First-principles data

r2SCAN meta-GGA gives AlRuO3 [R32] a formation enthalpy of -2.1 eV atom⁻¹.